Simulation summary

Within r2SCAN, substitutional Hg on the Zn site (site 1 of 3) in Sr₂PdAg₃Zn₄ (space group P4̄m2) (12.5% Hg doping) (remark: doubtful: a reported test of magnetic order or of stability may not show what is said of it) is found to have a mean dopant-site bond length (CN = 4) of 2.801 Å.
Substitutional Br on the Se site (site 1 of 2) in YCu₂BiO₂Se₂ (space group P4mm) (sublattice concentration 1/8) was studied in r2SCAN (remark: doubtful: the cell, or its vacuum, may be too small for this result), where its mean dopant-site bond length (CN = 4) equals 3.293 Å and its ΔV_atom/V_atom equals 3.654 %.